[SbOF2(OH)3]²⁻ in aqueous solution, octahedrally coordinated, singlet spin state by B3LYP-D4/C-PCM with 12 explicit outer waters => mean length of the Sb–F bonds 2.031 Å, mean Sb–oxo bond distance 1.922 Å, average Sb–O distance to the hydroxo ligands 2.004 Å, number of H-bonds donated to outer-shell waters 3, nHB accepted from outer-shell waters 8